Calculated properties

We ran PBEsol on the (110) surface of Mn2CoZn [P4mm] (8.0 Å film) (remark: doubtful) and found that its average nearest-neighbour interatomic distance is 2.381 Å, its distance between the top and bottom atomic planes of the slab is 6.496 Å and its shortest nearest-neighbor distance is 2.273 Å.